## (110)-oriented Si surface capped with H atoms, reaction SiH3CH3(g) + H* → SiH2CH3* + H2(g) (exchange with a surface group; the molecule's Si atom gives one of its own H atoms to the leaving group, and takes the surface's) at a surface Si atom, 1.25 nm² supercell
transition-state theory on r2SCAN+rVV10 results
remark: not checked against measurements; a lower path may exist
log10 of the barrier-crossing rate in s⁻¹ per vacant site from the gas phase at 400 °C and 1 Torr: -13.4
log10 of the barrier-crossing rate in s⁻¹ per vacant site from the gas phase at 600 °C and 1 Torr: -9.3
log10 of the barrier-crossing rate in s⁻¹ per vacant site from the gas phase at 800 °C and 1 Torr: -6.7
log10 of the barrier-crossing rate in s⁻¹ per vacant site from the gas phase at 1000 °C and 1 Torr: -4.8
log_10 k(400 °C) for barrier crossing by the adsorbed reactant (k in s⁻¹): -5.0

## H-passivated Si(001)-2×1, reaction GeH3SiH3(g) + H* → SiH3* + GeH4(g) (exchange with a surface group; the two bonds swap partners) at a surface Ge atom next to Ge, 2.36 nm² supercell
transition-state theory on RPBE//r2SCAN+rVV10 results
remark: not checked against measurements
log10 of the barrier-crossing rate in s⁻¹ per vacant site from the gas phase at 400 °C and 1 Torr: -15.3
log10 of the barrier-crossing rate in s⁻¹ per vacant site from the gas phase at 600 °C and 1 Torr: -11.1
log10 of the barrier-crossing rate in s⁻¹ per vacant site from the gas phase at 800 °C and 1 Torr: -8.4
log10 of the barrier-crossing rate in s⁻¹ per vacant site from the gas phase at 1000 °C and 1 Torr: -6.5

## OH-terminated α-cristobalite SiO2(101), 4.9 single SiOH/nm², reaction O-GaEt2* + H2O → O-GaEt(OH)* + C2H6 (co-reactant's ligand exchange; following O-H* + GaEt3 → O-GaEt2* + C2H6; the grafted Ga is bonded to one O and one OH of the surface), 1.63 nm² surface cell
transition-state theory on ωB97M-V//r2SCAN+rVV10 with a CCSD(T) cluster correction results
remark: r2SCAN+rVV10 missed its lab check on barriers
log10 r (r in s⁻¹ per free site), from the gas phase at 1 Torr and 200 °C: -3.9
log10 r (r in s⁻¹ per free site), from the gas phase at 1 Torr and 300 °C: -3.0
log10 r (r in s⁻¹ per free site), from the gas phase at 1 Torr and 400 °C: -2.3
base-10 logarithm of the rate constant (s⁻¹) at 100 °C, with the adsorbed state as the initial state: -5.3
base-10 logarithm of the rate constant (s⁻¹) at 200 °C, with the adsorbed state as the initial state: -1.7
base-10 logarithm of the rate constant (s⁻¹) at 300 °C, with the adsorbed state as the initial state: 0.6